Simulation summary

## CH adsorbed on Rh(111) precovered with 23.8 B per nm², 1.01 nm² cell
rev-vdW-DF2 results
remark: the surface itself rearranges; the layer rearranges into a lower form than its reference
shortest bond from adsorbate C to surface B: 1.58 Å
shortest bond from adsorbate C to surface Rh: 2.28 Å
C-H bond length within the adsorbate: 1.09 Å